First-principles data

crystal; space group; method; refractive index extrapolated to infinite wavelength; ε∞; real part of the complex refractive index at 589 nm; double refraction at long wavelengths; birefringence at 589 nm; direct absorption onset at α = 1 μm⁻¹ [eV]
Ra3TiTa2O9; P-1, No. 2; r²SCAN+U shifted to the HSE06 gap; 2.62; 6.85; 1.47; 0.113; 0.785; 1.23